DFT results

compound & symmetry & system & functional & remark & result \\
\hline
Br/Ag(111) with 4.6 Br atoms nm⁻² adsorbed on the originally clean surface & - & 0.86 nm² cell & r2SCAN+rVV10 & - & mean Bader charge on adsorbed Br coordinated to 3 Ag at the fcc site -0.43 e; mean bromine–silver bond length for added bromine bound to 3 silver atoms in a face-centered cubic hollow site 2.730 Å \\
hydroxylated MgO(111), bridging OH density 13.1/nm² & - & band of the Si-O stretch of O bonded to three Mg and Si (mixed with the symmetric Mg-O stretch of O bonded to three Mg and Si; one mode per cell) at the reacting site after the step O-H* + SiMe3(NMe2) → O-SiMe3* + HNMe2, 0.9 nm² cell & PBEsol & such values missed their lab check in r2SCAN+rVV10; the product may have lower forms & vibrational frequency in the harmonic approximation 948 1/cm \\
rhombohedral lanthanum aluminate & R-3c & iron dopant on an aluminum site & r2SCAN with HSE06 band edges & less sure for a partly filled d or f shell; r2SCAN misplaces the host's 4f levels; the host's gap may be too narrow; this method missed its lab check & trap level Et − Ev (−/0) 3.89 eV; trap depth Ec − Et (−/0) 1.42 eV \\
sapphire (alumina) & - & defect pair of a lanthanum dopant on an aluminum site and a lanthanum dopant on an aluminum site, charge +1, spin 1/2, about C1 symmetry, nucleus: O with 2 Al at 1.88 to 1.94 Å and 2 La at 2.20 to 2.41 Å, 2.16 Å from the atom with the most spin & PBEsol on HSE06 geometries & - & a_iso(¹⁷O) -41.3 MHz; axial component of the ¹⁷O hyperfine tensor, (A∥ − A_iso)/2 -52.0 MHz; eQV_zz/h at the ¹⁷O nucleus -4.42 MHz; local spin population from Voronoi analysis 0.318 electrons \\
MgZn7Se8 & F-43m & As on Zn's site, an ordered alloy, on the 4b site with 4 Se neighbours at a mean 2.47 Å & DD-RSH-CAM & - & trap level Et − Ev (+/2+) 0.57 eV; trap depth Ec − Et (+/2+) 2.63 eV; trap level Et − Ev (0/+) 2.12 eV; trap depth Ec − Et (0/+) 1.08 eV; trap level Et − Ev (−/0) 2.62 eV; trap depth Ec − Et (−/0) 0.59 eV \\
amorphous Ga-Zn oxide (Ga:Zn = 1:2) & - & Zn atom (bonded to 3 O and 1 H; to 4 O without the defect; 1.66 Å from the defect) at interstitial H (charge -1; as H on metal; nearest metals Zn at 1.6 Å, Zn at 1.7 Å, Zn at 2.3 Å, Zn at 2.5 Å and Ga at 2.9 Å) & LAK on r2SCAN geometries & such values missed their lab check; a learned potential made the glass; usually not the lowest form at this charge & ⁶⁷Zn NMR quadrupolar coupling parameter C_Q -30.0 MHz \\
polar o-HfO2 with 12.5% of the cations replaced by Ho and 3.12% of the O sites left vacant as compensation & - & stress-free, one quasi-random Hf28Ho4O62 cell & HSE06 & not checked against measurements; 4f levels left out & theoretical band gap (counting any defect levels) 5.4 eV \\
the aqueous cleavage of the Ge-O bond of Ge(OH)3-OSiH3 (a cluster model of SiGe's oxide) by water & - & 4 further explicit waters, in pure water, associative path & LC-ωPBE-D3(BJ)/SMD//B3LYP-D4 & this method missed its lab check; in ωB97M-V/SMD it lies below a neighboring minimum, so is no barrier from that side & free energy of the Ge–O bond-forming transition state TS1 relative to the isolated reactants at 25 °C 37.8 kJ/mol; Gibbs free energy of TS2 (2 H transfers) relative to the separated reactants at 25 °C 55.1 kJ/mol; relative Gibbs energy of the third transition state (hydrogen transfer, 25 °C, separated reactants = 0) 54.4 kJ/mol; ΔG(TS4) vs. separated reactants (Ge–O cleavage, 25 °C) 43.8 kJ/mol \\
amorphous In-Ga-O with In:Ga = 1:5 & - & O atom (bonded to 1 In and 2 Ga at 1.84 to 2.15 Å), defect-free, quenched sample 3 & LAK on r2SCAN geometries & such values missed their lab check; a learned potential made the glass & ¹⁷O quadrupole coupling constant (C_Q) 5.14 MHz \\
tetragonal ZrSiO4 (zirconium silicate) & I4_1/amd & defect pair of a hydrogen interstitial and a lanthanum dopant on a zirconium site, charge 0, atom: O with 1 H at 0.99 Å, 1 Si at 1.70 Å, 1 Zr at 2.37 Å and 1 La at 2.59 Å, 1.0 Å from the defect & r2SCAN & - & net Bader charge on O in the ground state -1.49 e; shift in the QTAIM atomic charge of O from its value in the defect-free crystal -0.01 e \\
monoclinic ZrO2 & P21/c & Pd on Zr's site, net spin 1 μB at charge -1 and 0 μB at charge -2, in a metastable form at charge -1 & r2SCAN & - & total mass-weighted distortion ΔQ (-1/-2) 5.02 amu^½ Å; largest shift in atomic position between the relaxed -1 and -2 charge states 0.41 Å \\
wurtzite GaN & P63mc & Cd on Ga's site next to Ge on Ga's site, charge +1, spin 1/2, about C1 symmetry, nucleus: Ga with 4 N at 1.93 to 1.95 Å, 1.95 Å from the atom with the most spin, the lower in isotropic coupling's size of 2 such & HSE06 & - & ⁶⁹Ga nuclear quadrupole coupling eQV_zz/h 15.2 MHz; ηQ 0.12; local spin population from Voronoi analysis -0.007 electrons; site-projected net spin of s character (PAW sphere) -0.005 electrons; p contribution to the site's PAW-sphere spin magnetisation -0.009 electrons; atomic d spin population ρd (PAW sphere) 0.007 electrons \\
cubic Fe (iron) & Im-3m & interstitial chlorine (Cl_{i}) diffusion, ferromagnetic, at the highest saddle for diffusion in three dimensions, Cl next to 6 Fe & RPBE & - & Bader charge on Cl -0.81 e; volume of the Cl atom's Bader basin 12.5 Å3; local magnetic moment on Cl 0.01 Bohr magnetons; Δμ_tot relative to the defect-free crystal -1.1 Bohr magnetons \\
polar orthorhombic hafnium oxide & Pca2_1 & defect pair of an yttrium dopant on a hafnium site and a silicon dopant on a hafnium site, in its lowest form at each charge & r2SCAN & the pair may not be bound; not checked against measurements & Ω_rel for q = -3 with EF at the valence-band maximum 16.3 Å3; relaxation volume for q = -3, EF at the CBM 11.0 Å3; strain derivative of the defect formation energy, dE_f/dε, for biaxial tension in the (001) plane, q = -3, EF at the VBM -364 meV/%; formation energy strain slope, uniaxial tension ∥ [100], q = -3, EF − E_VBM = 0 -65 meV/% \\
H transfer to the surface (SiH4* → SiH3* + H*) on the Si-terminated (112) slab of tetragonal MoSi2 with a preadsorbed I layer of 6.5 atoms nm⁻² & - & 1.24 nm² cell & harmonic transition-state theory on rev-vdW-DF2 & this method missed its lab check on clean surfaces' barriers; the surface itself rearranges; the layer has a lower arrangement that the search missed & 200 °C forward rate constant, log10(k/s⁻¹) -1.4; 300 °C forward rate constant, log10(k/s⁻¹) 0.7; 400 °C forward rate constant, log10(k/s⁻¹) 2.3 \\
O vacancy close to the GaAs(110)/HfO2 interface & - & 2.0 Å into the amorphous HfO2 from interface 1, the upper (110) face of GaAs against HfO2, at a site bonded to 3 Hf & HSE06 & one site in one model; a metastable level; this method missed its lab check; includes rebonding & vertical transition level relative to the valence band maximum of GaAs, q = -2 → -1 0.19 eV; relaxation energy after the vertical transition from charge -2 to -1 0.64 eV; mass-weighted distortion ΔQ (-1/-2) 14.9 amu^½ Å \\